First-principles data

Formula; Symmetry; Method; Lowest zone-center optical phonon frequency (negative if imaginary) [cm-1]
TaMo6; No. 139; PET-MAD-S 1.6 (machine-learned potential); 78.82
Cd2Be6S5Te3; No. 156; PET-MAD-S 1.6 (machine-learned potential); 22.36